DFT results

LDA gives Heusler HfPd2Sn (space group Fm-3m) (-0.8% biaxial strain in the (001) plane) a D(E) averaged from about 0.2 eV below to about 0.2 eV above EF of 0.398 states/eV per atom, an average vF of 5.223 10⁵ m/s, an energy relative to the unstrained structure of -0.317 meV/atom and a ⟨σ∥⟩ (tension positive) of 0.344 GPa.
HSE12s gives BaAuZnIn (space group R3m) a D(E) averaged from about 0.2 eV below to about 0.2 eV above EF of 0.693 states/eV per atom and an average vF of 4.197 10⁵ m/s.
r²SCAN gives Hf4PtZn (space group Cmmm) a D(E) averaged from about 0.2 eV below to about 0.2 eV above EF of 0.605 states/eV per atom.
mBEEF predicts that Ca2AgY (space group P4mm) (on the lattice of Ca2MgY) has a D(E) averaged from about 0.2 eV below to about 0.2 eV above EF of 1.046 states/eV per atom and an average vF of 2.892 10⁵ m/s.
optB86b-vdW predicts that Ni2Se (space group Cmcm) has a D(E) averaged from about 0.2 eV below to about 0.2 eV above EF of 1.118 states/eV per atom.
v2-sregTM gives MgTiAu2 (space group P6_3/mmc) a D(E) averaged from about 0.2 eV below to about 0.2 eV above EF of 0.586 states/eV per atom.
HSE gives PtRhB2 (space group I-4m2) a D(E) averaged from about 0.2 eV below to about 0.2 eV above EF of 0.320 states/eV per atom and an average vF of 6.854 10⁵ m/s.
rVV10 gives 1T-platinum diselenide (+1% uniaxial strain along [11-20]) a D(E) averaged from about 0.2 eV below to about 0.2 eV above EF of 0.271 states/eV per atom, an average vF of 3.962 10⁵ m/s, an energy relative to the unstrained structure of 0.783 meV/atom and a longitudinal stress in uniaxial tension (+) or compression (−) of 1.128 GPa.
HSE predicts that NiCu2 (space group P-3m1) (+0.75% uniaxial strain along [11-20]) has a D(E) averaged from about 0.2 eV below to about 0.2 eV above EF of 0.389 states/eV per atom, an average vF of 7.141 10⁵ m/s, an energy relative to the unstrained structure of -0.103 meV/atom and a longitudinal stress in uniaxial tension (+) or compression (−) of 0.833 GPa.
r²SCAN predicts that LaPt3Zn2 (space group P6/mmm) has a D(E) averaged from about 0.2 eV below to about 0.2 eV above EF of 0.358 states/eV per atom, a directionally averaged bare plasma frequency of 4.956 eV, an in-plane Drude plasma frequency of 3.705 eV, a Drude plasma frequency for light polarized along c of 6.800 eV, a bulk resistivity × MFP, directional mean of 14.35 10⁻¹⁶ Ω m² and a resistivity–mean free path product in the basal plane of 21.03 10⁻¹⁶ Ω m².
WC gives Mg2Pb3 (space group R-3m) a D(E) averaged from about 0.2 eV below to about 0.2 eV above EF of 0.504 states/eV per atom.
optB88-vdW gives ZrMoN (space group P4/nmm) a D(E) averaged from about 0.2 eV below to about 0.2 eV above EF of 0.430 states/eV per atom.
HSE gives Ba2CoAgC (space group P4/mmm) (at 6 GPa) a D(E) averaged from about 0.2 eV below to about 0.2 eV above EF of 0.452 states/eV per atom.
HSE gives PbSi3C3Sn (space group Pm) (-1% biaxial strain in the (001) plane) a D(E) averaged from about 0.2 eV below to about 0.2 eV above EF of 0.236 states/eV per atom, an energy relative to the unstrained structure of 2.881 meV/atom and a ⟨σ∥⟩ (tension positive) of -2.887 GPa.
GGA-PBEsol predicts that LaMg (space group Imma) (on the lattice of LaIn) has a D(E) averaged from about 0.2 eV below to about 0.2 eV above EF of 1.043 states/eV per atom, an average vF of 2.965 10⁵ m/s, a directionally averaged bare plasma frequency of 3.380 eV and a bulk resistivity × MFP, directional mean of 16.16 10⁻¹⁶ Ω m².
HSEsol predicts that CaNi3B (space group P4mm) (on the lattice of CaPt3B) (remark: doubtful: a control may not isolate what it is meant to, or may not be quite as described) has a D(E) averaged from about 0.2 eV below to about 0.2 eV above EF of 0.372 states/eV per atom.
BLYP predicts that CoB (space group Pnma) (+1.5% biaxial strain in the (010) plane) has a D(E) averaged from about 0.2 eV below to about 0.2 eV above EF of 0.417 states/eV per atom, an energy relative to the unstrained structure of 4.408 meV/atom and a ⟨σ∥⟩ (tension positive) of 5.835 GPa.
r²SCAN gives ZrCuAg (space group P4/nmm) (on the lattice of ZrPdAg) a D(E) averaged from about 0.2 eV below to about 0.2 eV above EF of 0.504 states/eV per atom, a directionally averaged bare plasma frequency of 3.939 eV, an in-plane Drude plasma frequency of 4.018 eV, a Drude plasma frequency for light polarized along c of 3.776 eV, a bulk resistivity × MFP, directional mean of 15.38 10⁻¹⁶ Ω m² and a resistivity–mean free path product in the basal plane of 15.12 10⁻¹⁶ Ω m².
AM05 predicts that WRh3 (space group P6_3/mmc) has a D(E) averaged from about 0.2 eV below to about 0.2 eV above EF of 0.731 states/eV per atom.
SCAN predicts that TiIrRhPt (space group Pmmm) has a D(E) averaged from about 0.2 eV below to about 0.2 eV above EF of 0.382 states/eV per atom and an average vF of 5.843 10⁵ m/s.
TASK predicts that MgY2N (space group P6_3/mmc) has a D(E) averaged from about 0.2 eV below to about 0.2 eV above EF of 0.926 states/eV per atom.
MS-B86bl predicts that Ti2As (space group I4/mmm) has a D(E) averaged from about 0.2 eV below to about 0.2 eV above EF of 0.649 states/eV per atom.
r²SCAN+D3(BJ)-ATM predicts that V5Al (space group Cmmm) has a D(E) averaged from about 0.2 eV below to about 0.2 eV above EF of 0.887 states/eV per atom.
LDA predicts that HfNbPtS6 (space group P3m1) has a D(E) averaged from about 0.2 eV below to about 0.2 eV above EF of 0.287 states/eV per atom.
r²SCAN+SOC predicts that Ga3AsSb2 (space group P3m1) has a D(E) averaged from about 0.2 eV below to about 0.2 eV above EF of 0.019 states/eV per atom.
HSE predicts that BaAu2ZnGa (space group I-4m2) has a D(E) averaged from about 0.2 eV below to about 0.2 eV above EF of 0.420 states/eV per atom.
r²SCAN+SOC predicts that HfNbGaC (space group P-3m1) has a D(E) averaged from about 0.2 eV below to about 0.2 eV above EF of 0.288 states/eV per atom.
vdW-DF gives MgZr3N (space group Pm-3m) a D(E) averaged from about 0.2 eV below to about 0.2 eV above EF of 0.516 states/eV per atom.
WC gives Zr2AgAl (space group P4/mmm) a D(E) averaged from about 0.2 eV below to about 0.2 eV above EF of 0.816 states/eV per atom and an average vF of 3.764 10⁵ m/s.
LDA predicts that TiMo (space group Cmm2) has a D(E) averaged from about 0.2 eV below to about 0.2 eV above EF of 1.329 states/eV per atom.
r²SCAN+SOC predicts that Zr6PtCu (space group Pm-3) has a D(E) averaged from about 0.2 eV below to about 0.2 eV above EF of 1.147 states/eV per atom.
GGA-PBEsol predicts that Ti3Cu2 (space group I4/mmm) (at 2 GPa) has a D(E) averaged from about 0.2 eV below to about 0.2 eV above EF of 1.043 states/eV per atom.